Computed values

1. RbAu5 in P6/mmm, r2SCAN-optimized geometry: DFT (PBEsol) areal ballistic conductance for transport normal to the (0001) plane 0.428 ×10¹⁵ S/m², areal ballistic conductance for transport normal to the (10-10) plane 0.342 ×10¹⁵ S/m², areal ballistic conductance for transport normal to the (11-20) plane 0.347 ×10¹⁵ S/m², areal ballistic conductance for transport normal to the (10-11) plane 0.426 ×10¹⁵ S/m²
2. Mg2Rh in I4/mmm, r2SCAN structure: LAK areal ballistic conductance for transport normal to the (001) plane 0.649 ×10¹⁵ S/m², areal ballistic conductance for transport normal to the (100) plane 0.554 ×10¹⁵ S/m², areal ballistic conductance for transport normal to the (110) plane 0.486 ×10¹⁵ S/m², areal ballistic conductance for transport normal to the (101) plane 0.547 ×10¹⁵ S/m², areal ballistic conductance for transport normal to the (111) plane 0.506 ×10¹⁵ S/m²
3. Pd3B in Pnma, r²SCAN geometry, c < a < b setting: r2SCAN with spin–orbit coupling areal ballistic conductance for transport normal to the (001) plane 0.593 ×10¹⁵ S/m², areal ballistic conductance for transport normal to the (100) plane 0.434 ×10¹⁵ S/m², areal ballistic conductance for transport normal to the (010) plane 0.587 ×10¹⁵ S/m², areal ballistic conductance for transport normal to the (110) plane 0.512 ×10¹⁵ S/m², areal ballistic conductance for transport normal to the (101) plane 0.543 ×10¹⁵ S/m², areal ballistic conductance for transport normal to the (011) plane 0.614 ×10¹⁵ S/m²
4. D024 TiPt3, r2SCAN-optimized geometry: HSE06 hybrid DFT areal ballistic conductance for transport normal to the (0001) plane 0.0952 ×10¹⁵ S/m², areal ballistic conductance for transport normal to the (10-10) plane 0.0464 ×10¹⁵ S/m², areal ballistic conductance for transport normal to the (11-20) plane 0.0470 ×10¹⁵ S/m², areal ballistic conductance for transport normal to the (10-11) plane 0.0606 ×10¹⁵ S/m²
5. LiPt7 in Fm-3m: RPBE (remark: not checked against measurements) areal ballistic conductance for transport normal to the (001) plane 1.37 ×10¹⁵ S/m², areal ballistic conductance for transport normal to the (110) plane 1.37 ×10¹⁵ S/m², areal ballistic conductance for transport normal to the (111) plane 1.29 ×10¹⁵ S/m², ballistic conductance per area, mean over all planes 1.37 ×10¹⁵ S/m²
6. TaPd in P4/nmm, r2SCAN-optimized geometry: r2SCAN meta-GGA areal ballistic conductance for transport normal to the (001) plane 0.446 ×10¹⁵ S/m², areal ballistic conductance for transport normal to the (100) plane 0.717 ×10¹⁵ S/m², areal ballistic conductance for transport normal to the (110) plane 0.676 ×10¹⁵ S/m², areal ballistic conductance for transport normal to the (101) plane 0.661 ×10¹⁵ S/m², areal ballistic conductance for transport normal to the (111) plane 0.658 ×10¹⁵ S/m²
7. Sr2Bi3 in Pnna, r²SCAN geometry, cell setting with c < b < a: DFT (PBEsol) (remark: without dispersion, so weakly bound layers or chains may lie too far apart) areal ballistic conductance for transport normal to the (001) plane 0.215 ×10¹⁵ S/m², areal ballistic conductance for transport normal to the (100) plane 0.0837 ×10¹⁵ S/m², areal ballistic conductance for transport normal to the (010) plane 0.230 ×10¹⁵ S/m², areal ballistic conductance for transport normal to the (110) plane 0.213 ×10¹⁵ S/m², areal ballistic conductance for transport normal to the (101) plane 0.202 ×10¹⁵ S/m², areal ballistic conductance for transport normal to the (011) plane 0.193 ×10¹⁵ S/m²
8. SrCu2Ga in R-3m, r2SCAN structure: HSE06 hybrid DFT areal ballistic conductance for transport normal to the (0001) plane 0.254 ×10¹⁵ S/m², areal ballistic conductance for transport normal to the (10-10) plane 0.754 ×10¹⁵ S/m², areal ballistic conductance for transport normal to the (11-20) plane 0.739 ×10¹⁵ S/m², areal ballistic conductance for transport normal to the (10-11) plane 0.733 ×10¹⁵ S/m²
9. ScPtSi in Pnma, r2SCAN-optimized geometry with lattice parameters b < a < c: r2SCAN meta-GGA areal ballistic conductance for transport normal to the (001) plane 0.280 ×10¹⁵ S/m², areal ballistic conductance for transport normal to the (100) plane 0.347 ×10¹⁵ S/m², areal ballistic conductance for transport normal to the (010) plane 0.603 ×10¹⁵ S/m², areal ballistic conductance for transport normal to the (110) plane 0.535 ×10¹⁵ S/m², areal ballistic conductance for transport normal to the (101) plane 0.325 ×10¹⁵ S/m², areal ballistic conductance for transport normal to the (011) plane 0.551 ×10¹⁵ S/m²
10. TiCuGe in Pnma, r2SCAN-optimized geometry with lattice parameters b < a < c: HSE06 hybrid DFT areal ballistic conductance for transport normal to the (111) plane 0.360 ×10¹⁵ S/m²
11. TaRuP in Pnma, r2SCAN-optimized geometry with lattice parameters b < a < c: LAK areal ballistic conductance for transport normal to the (001) plane 0.136 ×10¹⁵ S/m², areal ballistic conductance for transport normal to the (100) plane 0.195 ×10¹⁵ S/m², areal ballistic conductance for transport normal to the (010) plane 0.206 ×10¹⁵ S/m², areal ballistic conductance for transport normal to the (110) plane 0.206 ×10¹⁵ S/m², areal ballistic conductance for transport normal to the (101) plane 0.178 ×10¹⁵ S/m², areal ballistic conductance for transport normal to the (011) plane 0.197 ×10¹⁵ S/m²
12. LiIrB in Fddd, relaxed using the r2SCAN functional, a the shortest axis and c the longest: HSE06 hybrid DFT areal ballistic conductance for transport normal to the (001) plane 0.0775 ×10¹⁵ S/m², areal ballistic conductance for transport normal to the (100) plane 0.110 ×10¹⁵ S/m², areal ballistic conductance for transport normal to the (010) plane 0.133 ×10¹⁵ S/m², areal ballistic conductance for transport normal to the (110) plane 0.123 ×10¹⁵ S/m², areal ballistic conductance for transport normal to the (101) plane 0.112 ×10¹⁵ S/m², areal ballistic conductance for transport normal to the (011) plane 0.120 ×10¹⁵ S/m²